DFT results

Q: What does r²SCAN on HSE06 geometries give for the Co$_\text{B}$ defect in cubic BN in F$\bar{4}$3m, No. 216 (charge +1, spin 1/2, about Cs symmetry, nucleus: B with 4 N at 1.55 to 1.56 Å, 2.65 Å from the atom with the most spin, mean of 2 alike) (remark: in a test radical the isotropic part was over 25% off the all-electron value)?
A: The isotropic ¹¹B hyperfine coupling a is 6.21 MHz and the axial ¹¹B hyperfine coupling b (A∥ = a + 2b) is 1.30 MHz.